DFT results

When tetragonal TiMoCu2Ge4 (P4mm, no. 99) is calculated with r2SCAN, the volume is 14.6 Å³ per atom.
When Na2PdPtP2S8 (Fmmm) is calculated with optB88-vdW, the volume is 23.5 Å³ per atom.
When Al2SiS (I-42d) (-1% uniaxial strain along [100]) is calculated with PET-MAD-S 1.6 (machine-learned potential), the volume is 21.5 Å³ per atom.
When tetragonal Ta3Mo2Co (P4/mmm, no. 123) is calculated with r2SCAN, the volume is 15.8 Å³ per atom.
When monoclinic LiScSSe (Cc, no. 9) is calculated with PBEsol, the volume is 24.0 Å³ per atom.
When tetragonal LaAu2Pb2 (I4/mmm, no. 139) is calculated with MACE-MPA-0 (machine-learned potential) (remark: doubtful: it relaxed to a cell whose proportions differ from the given one's by over 8%), the volume is 27.0 Å³ per atom.
When Zr3Ti6CN2 (C2/m) (+2.4% biaxial strain in the (001) plane) is calculated with TM, the volume is 15.8 Å³ per atom.
When monoclinic ordered Al0.25In0.75P0.75Sb0.25 (Pm, no. 6) (ε_[100] = +2.4%, uniaxial) is calculated with r²SCAN+SOC, the volume is 26.6 Å³ per atom.